Simulation summary

1. Co2Pt3Ni in C2/m, #12, (100) surface plane, 19.6-Å-thick slab: DFT-PBEsol average nearest-neighbor distance ⟨d_NN⟩ 2.565 Å, separation of the film's two opposite outermost atomic planes 17.45 Å, shortest interatomic distance 2.540 Å
2. NiSi2 in Fm-3m, (111) surface, 15.7 Å film: DFT-PBE average nearest-neighbor distance ⟨d_NN⟩ 2.339 Å, separation of the film's two opposite outermost atomic planes 13.92 Å, shortest interatomic distance 2.318 Å
3. Hf2P3I3 in Pm, #6, freestanding sheet, 3-layer: PBE+D3(BJ) (remark: doubtful: the cells may differ in a second way, such as a distortion that only some of them made, so their differences needn't come from the stated change) average nearest-neighbor distance ⟨d_NN⟩ 2.630 Å, mean interlayer distance 9.132 Å
4. PtPdGe2 in Pmc2_1, #26, (010) surface plane, 18.8-Å-thick slab: DFT-PBE average nearest-neighbor distance ⟨d_NN⟩ 2.501 Å, separation of the film's two opposite outermost atomic planes 17.44 Å, shortest interatomic distance 2.460 Å
5. ThNi, slab model of the (100) surface, ~14 Å thick, outermost Th replaced by Zr: DFT-PBEsol average nearest-neighbor distance ⟨d_NN⟩ 2.659 Å, vertical distance between the top and bottom atoms 12.07 Å, substituent–host NN distance in the slab 2.521 Å
6. TaW in P2/m, #10, (010) surface plane, 15.9-Å-thick slab: DFT (r2SCAN) average nearest-neighbor distance ⟨d_NN⟩ 2.726 Å, separation of the film's two opposite outermost atomic planes 13.71 Å, shortest interatomic distance 2.673 Å
7. YScInN3 in Imm2, (010) surface, 9.5 Å film: DFT-PBE average nearest-neighbor distance ⟨d_NN⟩ 2.274 Å, separation of the film's two opposite outermost atomic planes 7.121 Å, shortest interatomic distance 2.195 Å
8. PtPdGeSi in Pmn2_1, #31, (100) surface plane, 3.6-Å-thick slab: DFT-PBE average nearest-neighbor distance ⟨d_NN⟩ 2.438 Å, separation of the film's two opposite outermost atomic planes 2.904 Å, shortest interatomic distance 2.394 Å
9. NiFe in Pmma, #51, (001) surface plane, 12.9-Å-thick slab: DFT-PBEsol average nearest-neighbor distance ⟨d_NN⟩ 2.444 Å, separation of the film's two opposite outermost atomic planes 11.26 Å, shortest interatomic distance 2.413 Å
10. Co2Cu in C2/m, #12, (100) surface plane, 9.0-Å-thick slab: DFT-PBE average nearest-neighbor distance ⟨d_NN⟩ 2.433 Å, separation of the film's two opposite outermost atomic planes 8.505 Å, shortest interatomic distance 2.389 Å
11. In3P2As in Imm2, #44, (100) surface plane, 4.2-Å-thick slab: DFT (LDA) average nearest-neighbor distance ⟨d_NN⟩ 2.486 Å, separation of the film's two opposite outermost atomic planes 2.839 Å, shortest interatomic distance 2.465 Å
12. ordered Hf0.5Ti0.5O2 in P-42_1m, #113, (100) surface plane, 4.7-Å-thick slab: DFT-PBEsol average nearest-neighbor distance ⟨d_NN⟩ 1.856 Å, separation of the film's two opposite outermost atomic planes 4.251 Å, shortest interatomic distance 1.813 Å